DFT results

Within DD-r²SCANH, a neutral vacant Ti site in zinc hexafluorotitanate (ZnTiF6) (No. 163) (cell size N_atoms = 48) is found to have a computed E_gap (HOMO-LUMO) of 5.975 eV, a net spin magnetic moment per cell of 4 Bohr magnetons and a max. atomic spin moment m_s of 0.854 Bohr magnetons.
Within LDA, ordered Sn0.5Ge0.5Sb2Te4 (No. 6) is found to have a computed E_gap (HOMO-LUMO) of 0.143 eV.
Within HSE, Pb substituting for In (site 1 of 3) in In6GaAs7 (I-4m2) (1 in 12) is found to have a computed E_gap (HOMO-LUMO) of 0.000 eV.
ordered Cd0.2Hg0.8S0.2Se0.8 (No. 44) was studied in r²SCAN+D4, where its computed E_gap (HOMO-LUMO) equals 0.000 eV.
Within r²SCAN+D3(BJ)-ATM, Pt at the In position in wolframite indium tantalate (No. 13) (with 25% platinum) is found to have a computed E_gap (HOMO-LUMO) of 0.273 eV.
Bi at the Sn position (site 1 of 2) in barium tin oxide Ba4Sn3O10 (No. 139) (site fraction 1/6) was studied in HSE, where its computed E_gap (HOMO-LUMO) equals 0.000 eV.
Within GGA-PBEsol, vanadium at the Cd position (site 3 of 3) in ordered Mg0.25Cd0.75Te (No. 6) (site fraction 1/12) is found to have a computed E_gap (HOMO-LUMO) of 0.000 eV.
Within LDA, a neutral F vacancy (site 2 of 2) in PdO2F2 (P-1) (30-atom cell) is found to have a computed E_gap (HOMO-LUMO) of 0.147 eV.
Within HSE, Au at the vanadium position in scheelite-type yttrium orthovanadate (site fraction 1/4) is found to have a computed E_gap (HOMO-LUMO) of 1.291 eV, a net spin magnetic moment per cell of 2 Bohr magnetons and a max. atomic spin moment m_s of 0.449 Bohr magnetons.
A neutral Sb-on-In antisite defect in ordered In0.5Al0.5As0.25Sb0.75 (No. 115) (cell size N_atoms = 32) was studied in r²SCAN, where its computed E_gap (HOMO-LUMO) equals 0.000 eV.
Nb at the Ca position in davemaoite (calcium metasilicate) (No. 221) (site fraction 1/8) was studied in r²SCAN (remark: doubtful: the run may have ended in a false, metastable or unconverged electronic or spin state), where its computed E_gap (HOMO-LUMO) equals 0.000 eV.
Within HSE, Pb at the In position (next to 1 As and 3 Sb) in ordered In0.6Ga0.4As0.2Sb0.8 (No. 1) (site fraction 1/9) is found to have a computed E_gap (HOMO-LUMO) of 0.000 eV.
Within r²SCAN+rVV10, Cl substituting for Se in PtPdTe2Se2 (P21/c) (1 in 8) is found to have a computed E_gap (HOMO-LUMO) of 0.000 eV.
Within r²SCAN+D3(BJ)-ATM, tiemannite (mercury selenide) is found to have a computed E_gap (HOMO-LUMO) of 0.000 eV.
Se at the O position (next to 1 W) in tungsten trioxide (WO3) (No. 185) (site fraction 1/18) was studied in GGA-PBEsol, where its computed E_gap (HOMO-LUMO) equals 0.455 eV.
InAl2N2P (Cm) was studied in GGA-PBEsol, where its computed E_gap (HOMO-LUMO) equals 0.083 eV.
Within GGA-PBEsol, chalcopyrite zinc tin antimonide is found to have a computed E_gap (HOMO-LUMO) of 0.024 eV.
ordered In1.5Al1.5N2P (No. 1) was studied in HSEsol, where its computed E_gap (HOMO-LUMO) equals 0.065 eV.
Within GGA-PBEsol, Ge at the Sb position in ordered Cs2AuAs0.5Sb0.5 (No. 38) (site fraction 1/4) is found to have a computed E_gap (HOMO-LUMO) of 0.148 eV.
Within mBEEF, Pb at the As position (site 2 of 5) in beryllium arsenide BeAs2 (No. 15) (site fraction 1/16) is found to have a computed E_gap (HOMO-LUMO) of 0.000 eV.
Se at the Cl position (site 1 of 2) in Fr2TaSCl5 (No. 107) (site fraction 1/20) was studied in B3LYP, where its computed E_gap (HOMO-LUMO) equals 1.699 eV, its net spin magnetic moment per cell equals 1 Bohr magnetons and its max. atomic spin moment m_s equals 0.521 Bohr magnetons.
Within WC, Cd substituting for In in wurtzite InSb (P63mc) (12.5% Cd) is found to have a computed E_gap (HOMO-LUMO) of 0.000 eV.
Within HSE06+D3(BJ), SnPtS2Te2 (No. 6) is found to have a computed E_gap (HOMO-LUMO) of 0.148 eV and a computed width of the largest electronic gap close to E_F of 0.502 eV.
A neutral vacant In site (site 4 of 4) in ordered In0.8Ga0.2As0.6Sb0.4 (No. 8) (cell size N_atoms = 30) was studied in HSE, where its computed E_gap (HOMO-LUMO) equals 0.000 eV.
Within HSE, N at the S position (next to 6 Sr) in ordered Sr0.75Ca0.25S (No. 123) (site fraction 1/16) is found to have a computed E_gap (HOMO-LUMO) of 2.026 eV, a net spin magnetic moment per cell of 1 Bohr magnetons and a max. atomic spin moment m_s of 0.872 Bohr magnetons.
Within LDA, Sn5Ge11 (Pm) is found to have a computed E_gap (HOMO-LUMO) of 0.000 eV.
P at the Sb position (site 1 of 5) in InGa5AsSb5 (No. 156) (site fraction 1/20) was studied in BEEF-vdW, where its computed E_gap (HOMO-LUMO) equals 0.000 eV.
A neutral vacant P site (site 2 of 2) in ordered K0.5Na0.5MgP (No. 99) (cell size N_atoms = 24) was studied in HISS, where its computed E_gap (HOMO-LUMO) equals 0.000 eV.
Within r²SCAN, a neutral vacant Al site in calcium gallium aluminum sulfide CaGaAlS4 (No. 63) (cell size N_atoms = 56) is found to have a computed E_gap (HOMO-LUMO) of 0.086 eV.
Within r²SCAN+D4, a neutral vacant As site in Rb2AsP2 (No. 69) (cell size N_atoms = 30) is found to have a computed E_gap (HOMO-LUMO) of 0.170 eV.
Within HSE, Sb at the Mo position in molybdenum sulfide Mo3S4 (No. 148) (site fraction 1/12) is found to have a computed E_gap (HOMO-LUMO) of 0.000 eV.
Within HSE, Ru at the Sn position in perovskite barium stannate (site fraction 1/8) is found to have a computed E_gap (HOMO-LUMO) of 1.626 eV, a net spin magnetic moment per cell of 2 Bohr magnetons and a max. atomic spin moment m_s of 1.560 Bohr magnetons.